Computed values

| Crystal | Symmetry | Case | Theory | Volume per atom [A^3/atom] |
|---|---|---|---|---|
| ordered InSe0.75S0.25 | R3m | at 0.5 GPa | PET-MAD-S 1.6+D3(BJ) (machine-learned potential) | 28 |